Computed values

We ran DFT (r2SCAN) on RbAlP2O7 (space group P-1) and found that its electrons per atom (filled shells, O 2p) is 5.1 and its band centre from the valence band top (filled shells, O 2p) is -2.98 eV.
We ran DFT (r2SCAN) on La2YAl2 (space group Immm) and found that its electrons per atom (filled shells, La 5d) is 2.5, its band centre from the Fermi level (filled shells, La 5d) is -1.46 eV, its electrons per atom (filled shells, La 4f) is 0.1, its band centre from the Fermi level (filled shells, La 4f) is -0.96 eV, its electrons per atom (filled shells, Y 4d) is 1.8 and its band centre from the Fermi level (filled shells, Y 4d) is -1.30 eV.